orthorhombic Rb2As3(113) surface [Fddd, orthorhombic] | r2SCAN | surface energy γ: 0.21 J/m²
monoclinic Cs2Ge2Te5(31-1) surface [C2/c, monoclinic] | r²SCAN+rVV10 | surface energy γ: 0.23 J/m²
rhombohedral ordered K2SnSbBr0.5Cl0.5(11-20) surface [R3m, rhombohedral] | r²SCAN+rVV10 | surface energy γ: 0.46 J/m²
L12 TiAl3(221) surface | r2SCAN | surface energy γ: 1.40 J/m²
monoclinic Zn5(NH3)2(NO3)2(OH)8(010) surface [C2/m, monoclinic] | r²SCAN+rVV10 | surface energy γ: 0.48 J/m²
hexagonal Mg2InN(0001) surface [P6_3/mmc, hexagonal] | r2SCAN | surface energy γ: 0.70 J/m²
CrHfAsO6 [P-31c], (11-20) surface | r²SCAN+U | surface energy γ: 1.52 J/m²
rhombohedral BaMgNi2O6(2-1-16) surface [R-3, rhombohedral], ISPIN = 1 | r2SCAN | surface energy γ: 1.01 J/m²
orthorhombic ordered Cs0.5K0.5AlO2(101) surface [Pbca, orthorhombic] | r²SCAN+rVV10 | surface energy γ: 1.33 J/m²
Tl2ZrTa2WO11 [P-1], (10-1) surface | r2SCAN | surface energy γ: 0.82 J/m²
triclinic WO3(100) surface [P-1, triclinic] | r2SCAN | surface energy γ: 1.00 J/m²
monoclinic Ni3Si2(102) surface [P2_1/m, monoclinic], ISPIN = 1 | r2SCAN | surface energy γ: 1.70 J/m²
orthorhombic Ba2LaAs2Cl(010) surface [Pmmn, orthorhombic] | r2SCAN | surface energy γ: 0.37 J/m²
MgIn4Se7 [C2], (001) surface | r2SCAN | surface energy γ: 0.45 J/m²
MgGa4Al7Nb3O24 [Cm], (10-1) surface | r2SCAN | surface energy γ: 1.29 J/m²
orthorhombic ErWB4(010) surface [Cmmm, orthorhombic] | r2SCAN | surface energy γ: 2.56 J/m²